| formula | space group | lab value | theory | remark | enthalpy of formation [eV/atom] |
|---|---|---|---|---|---|
| Ta2Si | I4/mcm | formation enthalpy -30 kcal/mol (298 K) | rMS-RPBEl | doubtful: it includes the strain energy of another functional's geometry | -0.53 |